Simulation summary

4H-CSi, Fe_Si defect, 4H polytype, charge +1, spin 3/2, on the hexagonal site of Si, about C3v symmetry, nucleus: C with 4 Si at 1.88 to 1.89 Å, 4.74 Å from the atom with the most spin, mean of 3 alike; PBEsol on HSE06 geometries (remark: the ground state is unsure; not a gapped ground state in this method); isotropic ¹³C hyperfine coupling a 2.18 MHz; axial ¹³C hyperfine coupling b (A∥ = a + 2b) 0.69 MHz; net spin on the atom (in its Voronoi cell) 0.016 electrons